First-principles data

According to HSEsol, AsBi2Sb5Ti4 (Amm2, orthorhombic) ((010) biaxial strain, ε = -1.2%) has a mean density of states in a window of roughly ±0.4 eV centred on E_F of 0.261 states/eV per atom, a strain energy of 4.205 meV atom⁻¹ and a mean biaxial stress (tension positive) of -2.712 GPa. According to DFT-r2SCAN, Co3IrPt8 (C2/m) has a mean density of states in a window of roughly ±0.4 eV centred on E_F of 0.849 states/eV per atom, a DOS spin polarization near E_F of -24.22 %, a Voigt–Reuss–Hill shear modulus of 105.2 GPa, a Hill Young's modulus E_H of 277.1 GPa, a Γ-point frequency of the computational cell's topmost phonon branch of 215.6 1/cm and a largest atomic spin magnetic moment of 2.247 μ_B.